Calculated properties

According to GGA-PBEsol, YIn2N3 in P-3m1 has an electron effective mass m* of 0.13 m₀.
According to GGA-PBEsol, ordered Ga0.5Al0.5P in R3m (shear strain of +1.2% between the [0001] and [1-100] directions) (remark: doubtful) has an electron effective mass m* of 0.26 m₀.
At the LDA level, Ba3SrTa2O9 in P-3m1 shows an electron effective mass m* of 0.74 m₀.
According to LDA, layered Li2MnO3 in C2/m (+1.6% uniaxial strain parallel to [010]) (remark: doubtful) has an electron effective mass m* of 3.65 m₀.
At the LDA level, ordered Ge2.5Si0.5N4 in F-43m shows an electron effective mass m* of 0.37 m₀.
According to mBJ, HgZnS2 in P3m1 has an electron effective mass m* of 0.20 m₀.
At the GGA-PBE level, a two-dimensional structure of MoS2 (uniaxial ε = +0.5% along the shortest lattice translation) shows an electron effective mass m* of 0.44 m₀.
According to GGA-PBEsol, NaPdPSe4 in I4/mcm (biaxial ε∥ = -0.5%, (100) plane) has an electron effective mass m* of 0.39 m₀.